Computed values

When aluminum replacing hafnium paired with a vacancy of oxygen at the 180-degree domain wall on (010) in polar orthorhombic (Pca21) HfO₂ (sign change of the tetragonal order parameter at a locally Pbca wall, polar sheets in register, charge +1 defect at (x, y, z) = (0, 0, 0) and (-0.25, -0.25, -0.25) of the nonpolar parent cell, 3-fold O site, one such defect every 53 Å² of wall, O crosses the metal plane during wall migration) is calculated with PBEsol on r2SCAN+rVV10 geometries (remark: not checked against measurements; the defect partly reverses its neighbours; the defect changes its form as the wall passes; a layer can be half reversed, so the wall's places are only nominal; uncorrected for its images' field, which can attract the wall), the energy barrier for the domain wall to step through the defect in the easier direction is 0.760 eV, the migration barrier for the domain-wall step through the defect, harder direction is 0.831 eV, the overall energy barrier for the domain wall to pass the defect, easier direction is 1.038 eV and the overall energy barrier for the domain wall to pass the defect, harder direction is 1.213 eV.

When Nb-for-Ti substitution at the (100) 180° domain wall of tetragonal BaTiO₃ (under SrTiO₃ epitaxial constraint on a and b, charge state +1, defect at (0.5, 0.5, 0.5) in paraelectric-cell coordinates, wall area per defect 65 Å², wall advancing as a flat plane) is calculated with LDA on r2SCAN+rVV10 geometries (remark: not checked against measurements; uncorrected for its images' field, which can attract the wall; may not be converged with the cell's length), the energy barrier for the domain wall to step through the defect in the easier direction is 0.260 eV, the migration barrier for the domain-wall step through the defect, harder direction is 0.260 eV, the overall energy barrier for the domain wall to pass the defect, easier direction is 0.353 eV and the overall energy barrier for the domain wall to pass the defect, harder direction is 0.354 eV.

We ran LDA on r2SCAN+rVV10 geometries on 180° domain wall on (010) in ferroelectric orthorhombic Pca2_1 HfO₂ with N substituted for O at the wall (opposite tetragonal-mode signs in the two domains, no polar-layer offset (locally Pbca), q = -1, defect at nonpolar parent coordinates (0.25, 0.75, 0.25), 3-coordinate O site, 53 Å² of DW per defect, DW motion with O crossing the cation plane) (remark: not checked against measurements; uncorrected for its images' field, which can attract the wall) and found that its energy barrier for the domain wall to step through the defect in the easier direction is 0.825 eV, its migration barrier for the domain-wall step through the defect, harder direction is 0.864 eV, its overall energy barrier for the domain wall to pass the defect, easier direction is 0.884 eV and its overall energy barrier for the domain wall to pass the defect, harder direction is 0.915 eV.

We ran r2SCAN on r2SCAN+rVV10 geometries on C in place of O at the 180° domain wall on (010) in polar orthorhombic (Pca21) Hf0.5Zr0.5O2 (with the tetragonal pattern reversed and the polar layers in register, which is locally Pbca, cations ordered in planes that alternate along c, charge -2, defect at (0.25, 0.75, 0.25) of the non-polar parent's cell, 3-fold O site, one defect per 53 Å² of wall, wall moving with oxygen crossing the cation plane) (remark: not checked against measurements; uncorrected for its images' field, which can attract the wall) and found that its energy barrier for the domain wall to step through the defect in the easier direction is 0.752 eV, its migration barrier for the domain-wall step through the defect, harder direction is 0.816 eV, its overall energy barrier for the domain wall to pass the defect, easier direction is 0.951 eV and its overall energy barrier for the domain wall to pass the defect, harder direction is 0.956 eV.

When Bi-for-Ba substitution at the (100) 180° domain wall of tetragonal BaTiO₃ (under SrTiO₃ epitaxial constraint on a and b, charge state +1, defect at (0, 0, 0) in paraelectric-cell coordinates, wall area per defect 65 Å², wall advancing as a flat plane) is calculated with PBEsol on r2SCAN+rVV10 geometries (remark: not checked against measurements; the defect partly reverses its neighbours; uncorrected for its images' field, which can attract the wall), the energy barrier for the domain wall to step through the defect in the easier direction is 0.150 eV, the migration barrier for the domain-wall step through the defect, harder direction is 0.501 eV, the overall energy barrier for the domain wall to pass the defect, easier direction is 0.510 eV and the overall energy barrier for the domain wall to pass the defect, harder direction is 0.511 eV.

When 180° domain wall on (010) in ferroelectric orthorhombic Pca2_1 HfO₂ with Ce substituted for Hf at the wall (defect of charge 0 at (0, 0, 0) in paraelectric parent coordinates, one per 53 Å² of Pbca-like wall, tetragonal pattern inverted, polar layers unshifted, oxygen traversing the cation plane as the wall advances) is calculated with r2SCAN+rVV10 (remark: not checked against measurements), the energy barrier for the domain wall to step through the defect in the easier direction is 0.877 eV, the migration barrier for the domain-wall step through the defect, harder direction is 0.933 eV, the overall energy barrier for the domain wall to pass the defect, easier direction is 0.914 eV, the overall energy barrier for the domain wall to pass the defect, harder direction is 0.933 eV and the E_b of the pristine domain wall (same wall area) is 0.826 eV.

We ran r2SCAN+rVV10 on Nb in place of Ga at the 180° domain wall on (10-10) in wurtzite GaN (the zigzag inversion boundary IDB*, charge +2, one defect per 99 Å² of wall, wall moving held flat) (remark: not checked against measurements; uncorrected for its images' field, which can attract the wall) and found that its energy barrier for the domain wall to step through the defect in the easier direction is 2.725 eV, its migration barrier for the domain-wall step through the defect, harder direction is 2.919 eV, its overall energy barrier for the domain wall to pass the defect, easier direction is 3.642 eV and its overall energy barrier for the domain wall to pass the defect, harder direction is 3.703 eV.

When a proton bound to O at the 180° domain wall on (11-20) in R3c LiTaO3 (Y-type wall, q = +1, defect at (0.25, 0.625, 0.875) in the rhombohedral cell of the paraelectric parent, 81 Å² of wall per defect) is calculated with LDA on r2SCAN+rVV10 geometries (remark: not checked against measurements; uncorrected for its images' field, which can attract the wall), the energy barrier for the domain wall to step through the defect in the easier direction is 0.057 eV, the migration barrier for the domain-wall step through the defect, harder direction is 0.073 eV, the overall energy barrier for the domain wall to pass the defect, easier direction is 0.715 eV and the overall energy barrier for the domain wall to pass the defect, harder direction is 0.737 eV.

We ran r2SCAN on r2SCAN+rVV10 geometries on 180° domain wall on (100) in ferroelectric orthorhombic Pca2_1 HfO₂ with Y substituted for Hf at the wall (tetragonal motif maintained across the boundary, polar layers not offset, defect with charge -1 at (0, 0, 0) in the paraelectric parent cell, 51 Å² of boundary per defect, boundary motion via O ions shifting inside their own cation tetrahedra) (remark: not checked against measurements; the fixed cell favours places midway through a step; depends on the cell's width; uncorrected for its images' field, which can attract the wall) and found that its energy barrier for the domain wall to step through the defect in the easier direction is 0.047 eV, its migration barrier for the domain-wall step through the defect, harder direction is 0.050 eV, its overall energy barrier for the domain wall to pass the defect, easier direction is 0.400 eV and its overall energy barrier for the domain wall to pass the defect, harder direction is 0.405 eV.

When Sc in place of Li at the 180° domain wall on (11-20) in R3c LiNbO3 (the Y wall, charge +2, defect at (0.25, 0.25, 0.25) of the non-polar parent's rhombohedral cell, one defect per 82 Å² of wall) is calculated with LDA on r2SCAN+rVV10 geometries (remark: not checked against measurements; uncorrected for its images' field, which can attract the wall), the energy barrier for the domain wall to step through the defect in the easier direction is 0.559 eV, the migration barrier for the domain-wall step through the defect, harder direction is 0.581 eV, the overall energy barrier for the domain wall to pass the defect, easier direction is 0.636 eV and the overall energy barrier for the domain wall to pass the defect, harder direction is 0.656 eV.

When Si-for-Al substitution at the (101̄0) 180° domain wall of wurtzite-structure AlN (zigzag polarity inversion boundary (IDB*), +2% biaxial strain normal to [0001], defect charge +1 e, one defect for every 93 Å² of boundary, boundary forced to advance as a plane) is calculated with HSE06 on r2SCAN+rVV10 geometries (remark: not checked against measurements; uncorrected for its images' field, which can attract the wall), the energy barrier for the domain wall to step through the defect in the easier direction is 3.006 eV, the migration barrier for the domain-wall step through the defect, harder direction is 3.149 eV, the overall energy barrier for the domain wall to pass the defect, easier direction is 3.070 eV and the overall energy barrier for the domain wall to pass the defect, harder direction is 3.149 eV.

We ran PBEsol on r2SCAN+rVV10 geometries on lanthanum replacing hafnium paired with a vacancy of oxygen at the 180-degree domain wall on (010) in polar orthorhombic (Pca21) HfO₂ (sign change of the tetragonal order parameter at a locally Pbca wall, polar sheets in register, charge +1 defect at (x, y, z) = (0, 0, 0) and (-0.25, -0.25, 0.25) of the nonpolar parent cell, 3-fold O site, one such defect every 53 Å² of wall, O crosses the metal plane during wall migration) (remark: not checked against measurements; uncorrected for its images' field, which can attract the wall) and found that its energy barrier for the domain wall to step through the defect in the easier direction is 0.557 eV, its migration barrier for the domain-wall step through the defect, harder direction is 0.577 eV, its overall energy barrier for the domain wall to pass the defect, easier direction is 1.024 eV and its overall energy barrier for the domain wall to pass the defect, harder direction is 1.024 eV.

We ran r2SCAN+rVV10 on 180° domain wall on (100) in ferroelectric orthorhombic Pca2_1 HfO₂ with Ta substituted for Hf at the wall (tetragonal motif maintained across the boundary, polar layers not offset, defect with charge +1 at (0, 0, 0) in the paraelectric parent cell, 51 Å² of boundary per defect, boundary motion via O ions shifting inside their own cation tetrahedra) (remark: not checked against measurements; the fixed cell favours places midway through a step; depends on the cell's width; uncorrected for its images' field, which can attract the wall) and found that its energy barrier for the domain wall to step through the defect in the easier direction is 0.548 eV, its migration barrier for the domain-wall step through the defect, harder direction is 0.550 eV, its overall energy barrier for the domain wall to pass the defect, easier direction is 0.548 eV and its overall energy barrier for the domain wall to pass the defect, harder direction is 0.550 eV.

We ran r2SCAN+rVV10 on a vacancy of Pb paired with a vacancy of O at the 180° domain wall on (100) in tetragonal PbTiO3 (biaxially clamped to SrTiO₃ along a and b, one defect of charge 0 per 65 Å² of wall, on sites (0, 0, 0) and (-0.5, -0.5, 0) of the nonpolar prototype cell, wall translated as a flat plane) (remark: not checked against measurements; the defect partly reverses its neighbours) and found that its energy barrier for the domain wall to step through the defect in the easier direction is 0.090 eV, its migration barrier for the domain-wall step through the defect, harder direction is 0.202 eV, its overall energy barrier for the domain wall to pass the defect, easier direction is 0.746 eV and its overall energy barrier for the domain wall to pass the defect, harder direction is 0.746 eV.

We ran PBEsol on r2SCAN+rVV10 geometries on Ga-for-Al substitution at the (101̄0) 180° domain wall of wurtzite-structure AlN (zigzag inversion domain boundary (IDB*), charge state q = 0, one defect per 185 Å² of wall, planar wall motion) (remark: not checked against measurements) and found that its energy barrier for the domain wall to step through the defect in the easier direction is 5.626 eV, its migration barrier for the domain-wall step through the defect, harder direction is 5.647 eV, its overall energy barrier for the domain wall to pass the defect, easier direction is 5.687 eV, its overall energy barrier for the domain wall to pass the defect, harder direction is 5.689 eV and its E_b of the pristine domain wall (same wall area) is 5.594 eV.

When Zr in place of Hf at the 180° domain wall on (010) in polar orthorhombic (Pca21) HfO2 (with the tetragonal pattern kept and the polar layers in register, charge 0, defect at (0, 0, 0) of the non-polar parent's cell, one defect per 53 Å² of wall, wall moving with oxygen staying in its cation tetrahedron) is calculated with PBEsol on r2SCAN+rVV10 geometries (remark: not checked against measurements), the energy barrier for the domain wall to step through the defect in the easier direction is 0.193 eV, the migration barrier for the domain-wall step through the defect, harder direction is 0.220 eV, the overall energy barrier for the domain wall to pass the defect, easier direction is 0.258 eV, the overall energy barrier for the domain wall to pass the defect, harder direction is 0.260 eV and the E_b of the pristine domain wall (same wall area) is 0.234 eV.

When S in place of N at the 180° domain wall on (10-10) in wurtzite AlN (the zigzag inversion boundary IDB*, charge +1, one defect per 93 Å² of wall, wall moving held flat) is calculated with HSE06 on r2SCAN+rVV10 geometries (remark: not checked against measurements; uncorrected for its images' field, which can attract the wall), the energy barrier for the domain wall to step through the defect in the easier direction is 3.428 eV, the migration barrier for the domain-wall step through the defect, harder direction is 3.602 eV, the overall energy barrier for the domain wall to pass the defect, easier direction is 3.670 eV and the overall energy barrier for the domain wall to pass the defect, harder direction is 3.747 eV.

When 180° domain wall on (010) in ferroelectric orthorhombic Pca2_1 Hf₀.₅Zr₀.₅O₂ with Hf substituted for Zr at the wall (same tetragonal pattern in both domains, no polar-layer offset, cation species alternating by plane along [001], defect charge 0, site (0.5, 0, 0.5) of the nonpolar parent cell, wall area per defect 53 Å², wall moving by the shift-inside path (O stays within its cation tetrahedron)) is calculated with r2SCAN on r2SCAN+rVV10 geometries (remark: not checked against measurements), the energy barrier for the domain wall to step through the defect in the easier direction is 0.182 eV, the migration barrier for the domain-wall step through the defect, harder direction is 0.209 eV, the overall energy barrier for the domain wall to pass the defect, easier direction is 0.210 eV, the overall energy barrier for the domain wall to pass the defect, harder direction is 0.210 eV and the E_b of the pristine domain wall (same wall area) is 0.158 eV.

We ran r2SCAN on r2SCAN+rVV10 geometries on substitutional F on the O site at the 180° (112̄0) domain wall of LiNbO₃ (R3c) (Y-type wall, q = +1, defect at (0.625, 0.875, 0.25) in the rhombohedral cell of the paraelectric parent, 82 Å² of wall per defect) (remark: not checked against measurements; uncorrected for its images' field, which can attract the wall) and found that its energy barrier for the domain wall to step through the defect in the easier direction is 0.107 eV, its migration barrier for the domain-wall step through the defect, harder direction is 0.244 eV, its overall energy barrier for the domain wall to pass the defect, easier direction is 0.427 eV and its overall energy barrier for the domain wall to pass the defect, harder direction is 0.447 eV.

When aluminum replacing zirconium paired with a vacancy of oxygen at the 180-degree domain wall on (010) in polar orthorhombic (Pca21) ZrO₂ (sign change of the tetragonal order parameter at a locally Pbca wall, polar sheets in register, charge +1 defect at (x, y, z) = (0, 0, 0) and (0.25, -0.25, 0.25) of the nonpolar parent cell, 3-fold O site, one such defect every 54 Å² of wall, O crosses the metal plane during wall migration) is calculated with r2SCAN+rVV10 (remark: not checked against measurements; a lower path may be missing; uncorrected for its images' field, which can attract the wall), the energy barrier for the domain wall to step through the defect in the easier direction is 0.758 eV, the migration barrier for the domain-wall step through the defect, harder direction is 0.881 eV, the overall energy barrier for the domain wall to pass the defect, easier direction is 0.923 eV and the overall energy barrier for the domain wall to pass the defect, harder direction is 0.924 eV.

When a vacancy of oxygen at the 180-degree domain wall on (010) in polar orthorhombic (Pca21) ZrO₂ (opposite tetragonal-mode signs in the two domains, no polar-layer offset (locally Pbca), q = 0, defect at nonpolar parent coordinates (0.25, 0.75, 0.25), 3-coordinate O site, 54 Å² of DW per defect, DW motion with O crossing the cation plane) is calculated with PBEsol on r2SCAN+rVV10 geometries (remark: not checked against measurements), the energy barrier for the domain wall to step through the defect in the easier direction is 0.562 eV, the migration barrier for the domain-wall step through the defect, harder direction is 0.623 eV, the overall energy barrier for the domain wall to pass the defect, easier direction is 0.688 eV, the overall energy barrier for the domain wall to pass the defect, harder direction is 0.707 eV and the E_b of the pristine domain wall (same wall area) is 0.650 eV.

We ran r2SCAN on r2SCAN+rVV10 geometries on lanthanum replacing hafnium paired with a vacancy of oxygen at the 180-degree domain wall on (010) in polar orthorhombic (Pca21) Hf₀.₅Zr₀.₅O₂ (charge state +1, 3-fold O site, defect positions (0, 0, 0) and (0.25, -0.25, 0.25) in the cell of the nonpolar parent phase, alternating cation layers along c, tetragonal pattern and polar-layer registry preserved, 1 defect/53 Å² of wall, O atoms stay in their cation tetrahedra as the wall advances) (remark: not checked against measurements; the defect changes its form as the wall passes; a layer can be half reversed, so the wall's places are only nominal; the defect's form is only metastable; the wall slides freely from some places; uncorrected for its images' field, which can attract the wall) and found that its energy barrier for the domain wall to step through the defect in the easier direction is 0.019 eV and its migration barrier for the domain-wall step through the defect, harder direction is 1.396 eV.

We ran PBEsol on r2SCAN+rVV10 geometries on a vacancy of O at the 180° domain wall on (010) in polar orthorhombic (Pca21) HfO2 (with the tetragonal pattern kept and the polar layers in register, charge 0, defect at (0.25, 0.75, 0.25) of the non-polar parent's cell, 3-fold O site, one defect per 53 Å² of wall, wall moving with oxygen staying in its cation tetrahedron) (remark: not checked against measurements) and found that its energy barrier for the domain wall to step through the defect in the easier direction is 0.128 eV, its migration barrier for the domain-wall step through the defect, harder direction is 0.128 eV, its overall energy barrier for the domain wall to pass the defect, easier direction is 0.296 eV, its overall energy barrier for the domain wall to pass the defect, harder direction is 0.297 eV and its E_b of the pristine domain wall (same wall area) is 0.234 eV.

When Sc-for-Ga substitution at the (101̄0) 180° domain wall of wurtzite-structure GaN (zigzag inversion domain boundary (IDB*), charge state q = 0, one defect per 99 Å² of wall, planar wall motion) is calculated with HSE06 on r2SCAN+rVV10 geometries (remark: not checked against measurements), the energy barrier for the domain wall to step through the defect in the easier direction is 3.262 eV, the migration barrier for the domain-wall step through the defect, harder direction is 3.384 eV, the overall energy barrier for the domain wall to pass the defect, easier direction is 3.537 eV, the overall energy barrier for the domain wall to pass the defect, harder direction is 3.550 eV and the E_b of the pristine domain wall (same wall area) is 3.425 eV.